Simulation summary

ZrMoN2 (P-3m1), +1% biaxial strain in the (0001) plane | SevenNet-0 (machine-learned potential) | volume 11.1 Å³/atom
SnS2 (P6222) | DFT-PBE | volume 37.2 Å³/atom